Computed values

Pt7Zn12 (Pbam) by optB88-vdW//rev-vdW-DF2 (remark: not checked against measurements) -> formation free energy at 200 °C including harmonic vibrational contributions -0.471 eV atom⁻¹, formation free energy at 300 °C including harmonic vibrational contributions -0.469 eV atom⁻¹, formation free energy at 400 °C including harmonic vibrational contributions -0.466 eV atom⁻¹
C14 TiZn2 (P63/mmc) by optB88-vdW//rev-vdW-DF2 (remark: not checked against measurements) -> formation free energy at 200 °C including harmonic vibrational contributions -0.158 eV atom⁻¹, formation free energy at 300 °C including harmonic vibrational contributions -0.152 eV atom⁻¹, formation free energy at 400 °C including harmonic vibrational contributions -0.146 eV atom⁻¹
Ti7Br16 (Pnnm) by rev-vdW-DF2 (remark: not checked against measurements; has imaginary modes; open d shells are described poorly without a U) -> ΔfG at T = 200 °C, harmonic, referenced to Ti(s) + Br2(g) at p(Br2) = 1 bar -1.127 eV atom⁻¹, ΔfG at T = 300 °C, harmonic, referenced to Ti(s) + Br2(g) at p(Br2) = 1 bar -1.069 eV atom⁻¹, ΔfG at T = 400 °C, harmonic, referenced to Ti(s) + Br2(g) at p(Br2) = 1 bar -1.013 eV atom⁻¹
palladium trifluoride (PdF3) (R-3c) by r2SCAN+rVV10//rev-vdW-DF2 (remark: not checked against measurements; counts from a falsely ferromagnetic state of an element; open d shells are described poorly without a U) -> ΔfG at T = 200 °C, harmonic, referenced to Pd(s) + F2(g) at p(F2) = 1 bar -1.189 eV atom⁻¹, ΔfG at T = 300 °C, harmonic, referenced to Pd(s) + F2(g) at p(F2) = 1 bar -1.131 eV atom⁻¹, ΔfG at T = 400 °C, harmonic, referenced to Pd(s) + F2(g) at p(F2) = 1 bar -1.074 eV atom⁻¹
Ta3P (P42/nbc) by rev-vdW-DF2 (remark: not checked against measurements) -> ΔGf at T = 200 °C (harmonic, reference states: solid Ta, black P) -0.578 eV atom⁻¹, ΔGf at T = 300 °C (harmonic, reference states: solid Ta, black P) -0.573 eV atom⁻¹, ΔGf at T = 400 °C (harmonic, reference states: solid Ta, black P) -0.568 eV atom⁻¹
ZnP2 (P41212) by rev-vdW-DF2 (remark: not checked against measurements) -> ΔGf at T = 200 °C (harmonic, reference states: solid Zn, black P) -0.227 eV atom⁻¹, ΔGf at T = 300 °C (harmonic, reference states: solid Zn, black P) -0.222 eV atom⁻¹, ΔGf at T = 400 °C (harmonic, reference states: solid Zn, black P) -0.217 eV atom⁻¹
Nb3P (P42/n) by r2SCAN+rVV10//rev-vdW-DF2 (remark: not checked against measurements) -> ΔGf at T = 200 °C (harmonic, reference states: solid Nb, black P) -0.716 eV atom⁻¹, ΔGf at T = 300 °C (harmonic, reference states: solid Nb, black P) -0.710 eV atom⁻¹, ΔGf at T = 400 °C (harmonic, reference states: solid Nb, black P) -0.705 eV atom⁻¹
skutterudite rhodium triphosphide by r2SCAN+rVV10//rev-vdW-DF2 (remark: not checked against measurements) -> ΔGf at T = 200 °C (harmonic, reference states: solid Rh, black P) -0.636 eV atom⁻¹, ΔGf at T = 300 °C (harmonic, reference states: solid Rh, black P) -0.629 eV atom⁻¹, ΔGf at T = 400 °C (harmonic, reference states: solid Rh, black P) -0.623 eV atom⁻¹
spinel tricobalt tetroxide by RPBE//rev-vdW-DF2 (remark: not checked against measurements; open d shells are described poorly without a U) -> ΔfG at T = 200 °C, harmonic, referenced to Co(s) + O2(g) at p(O2) = 1 bar -0.579 eV atom⁻¹, ΔfG at T = 300 °C, harmonic, referenced to Co(s) + O2(g) at p(O2) = 1 bar -0.523 eV atom⁻¹, ΔfG at T = 400 °C, harmonic, referenced to Co(s) + O2(g) at p(O2) = 1 bar -0.467 eV atom⁻¹
WO2F2 (Cmcm) by RPBE//rev-vdW-DF2 (remark: not checked against measurements; has imaginary modes) -> harmonic ΔGf(200 °C) with respect to W(s), O2(g, 1 bar) and F2(g, 1 bar) -1.978 eV atom⁻¹, harmonic ΔGf(300 °C) with respect to W(s), O2(g, 1 bar) and F2(g, 1 bar) -1.912 eV atom⁻¹, harmonic ΔGf(400 °C) with respect to W(s), O2(g, 1 bar) and F2(g, 1 bar) -1.847 eV atom⁻¹
hexagonal pentatitanium trisilicide by optB88-vdW//rev-vdW-DF2 (remark: not checked against measurements) -> formation free energy at 200 °C including harmonic vibrational contributions -0.692 eV atom⁻¹, formation free energy at 300 °C including harmonic vibrational contributions -0.688 eV atom⁻¹, formation free energy at 400 °C including harmonic vibrational contributions -0.684 eV atom⁻¹
TiP-type zirconium monophosphide by RPBE//rev-vdW-DF2 (remark: not checked against measurements) -> ΔGf at T = 200 °C (harmonic, reference states: solid Zr, black P) -1.374 eV atom⁻¹, ΔGf at T = 300 °C (harmonic, reference states: solid Zr, black P) -1.367 eV atom⁻¹, ΔGf at T = 400 °C (harmonic, reference states: solid Zr, black P) -1.361 eV atom⁻¹
C40 VSi2 (P6222) by rev-vdW-DF2 (remark: not checked against measurements) -> formation free energy at 200 °C including harmonic vibrational contributions -0.419 eV atom⁻¹, formation free energy at 300 °C including harmonic vibrational contributions -0.414 eV atom⁻¹, formation free energy at 400 °C including harmonic vibrational contributions -0.410 eV atom⁻¹
rock-salt hafnium carbide (Fm-3m) by rev-vdW-DF2 (remark: not checked against measurements) -> formation free energy at 200 °C including harmonic vibrational contributions -1.020 eV atom⁻¹, formation free energy at 300 °C including harmonic vibrational contributions -1.016 eV atom⁻¹, formation free energy at 400 °C including harmonic vibrational contributions -1.013 eV atom⁻¹
RuZn3 (I4/mmm) by r2SCAN+rVV10//rev-vdW-DF2 (remark: not checked against measurements) -> formation free energy at 200 °C including harmonic vibrational contributions -0.155 eV atom⁻¹, formation free energy at 300 °C including harmonic vibrational contributions -0.151 eV atom⁻¹, formation free energy at 400 °C including harmonic vibrational contributions -0.146 eV atom⁻¹
V7Al45 (C2/m) by optB88-vdW//rev-vdW-DF2 (remark: not checked against measurements) -> formation free energy at 200 °C including harmonic vibrational contributions -0.147 eV atom⁻¹, formation free energy at 300 °C including harmonic vibrational contributions -0.144 eV atom⁻¹, formation free energy at 400 °C including harmonic vibrational contributions -0.140 eV atom⁻¹
D022 titanium trialuminide by RPBE//rev-vdW-DF2 (remark: not checked against measurements) -> formation free energy at 200 °C including harmonic vibrational contributions -0.359 eV atom⁻¹, formation free energy at 300 °C including harmonic vibrational contributions -0.353 eV atom⁻¹, formation free energy at 400 °C including harmonic vibrational contributions -0.346 eV atom⁻¹
δ-vanadium nitride by rev-vdW-DF2 (remark: not checked against measurements; has imaginary modes) -> ΔfG at T = 200 °C, harmonic, referenced to V(s) + N2(g) at p(N2) = 1 bar -0.974 eV atom⁻¹, ΔfG at T = 300 °C, harmonic, referenced to V(s) + N2(g) at p(N2) = 1 bar -0.938 eV atom⁻¹, ΔfG at T = 400 °C, harmonic, referenced to V(s) + N2(g) at p(N2) = 1 bar -0.903 eV atom⁻¹
Ni5P2 (P63cm) by RPBE//rev-vdW-DF2 (remark: not checked against measurements; has imaginary modes) -> ΔGf at T = 200 °C (harmonic, reference states: solid Ni, black P) -0.449 eV atom⁻¹, ΔGf at T = 300 °C (harmonic, reference states: solid Ni, black P) -0.451 eV atom⁻¹, ΔGf at T = 400 °C (harmonic, reference states: solid Ni, black P) -0.454 eV atom⁻¹
MnP-type WP (Pnma) by RPBE//rev-vdW-DF2 (remark: not checked against measurements) -> ΔGf at T = 200 °C (harmonic, reference states: solid W, black P) -0.346 eV atom⁻¹, ΔGf at T = 300 °C (harmonic, reference states: solid W, black P) -0.344 eV atom⁻¹, ΔGf at T = 400 °C (harmonic, reference states: solid W, black P) -0.341 eV atom⁻¹
molybdenum pentafluoride (MoF5) (C2/m) by r2SCAN+rVV10//rev-vdW-DF2 (remark: not checked against measurements; has imaginary modes; open d shells are described poorly without a U) -> ΔfG at T = 200 °C, harmonic, referenced to Mo(s) + F2(g) at p(F2) = 1 bar -2.384 eV atom⁻¹, ΔfG at T = 300 °C, harmonic, referenced to Mo(s) + F2(g) at p(F2) = 1 bar -2.323 eV atom⁻¹, ΔfG at T = 400 °C, harmonic, referenced to Mo(s) + F2(g) at p(F2) = 1 bar -2.262 eV atom⁻¹
tolbachite (copper(II) chloride) (C2/m) by r2SCAN+rVV10//rev-vdW-DF2 (remark: not checked against measurements; open d shells are described poorly without a U) -> ΔfG at T = 200 °C, harmonic, referenced to Cu(s) + Cl2(g) at p(Cl2) = 1 bar -0.561 eV atom⁻¹, ΔfG at T = 300 °C, harmonic, referenced to Cu(s) + Cl2(g) at p(Cl2) = 1 bar -0.513 eV atom⁻¹, ΔfG at T = 400 °C, harmonic, referenced to Cu(s) + Cl2(g) at p(Cl2) = 1 bar -0.465 eV atom⁻¹
palladium silicide (Pd2Si) (P-62m) by optB88-vdW//rev-vdW-DF2 (remark: not checked against measurements; counts from a falsely ferromagnetic state of an element) -> formation free energy at 200 °C including harmonic vibrational contributions -0.623 eV atom⁻¹, formation free energy at 300 °C including harmonic vibrational contributions -0.626 eV atom⁻¹, formation free energy at 400 °C including harmonic vibrational contributions -0.630 eV atom⁻¹
skutterudite iridium triphosphide by r2SCAN+rVV10//rev-vdW-DF2 (remark: not checked against measurements) -> ΔGf at T = 200 °C (harmonic, reference states: solid Ir, black P) -0.702 eV atom⁻¹, ΔGf at T = 300 °C (harmonic, reference states: solid Ir, black P) -0.694 eV atom⁻¹, ΔGf at T = 400 °C (harmonic, reference states: solid Ir, black P) -0.687 eV atom⁻¹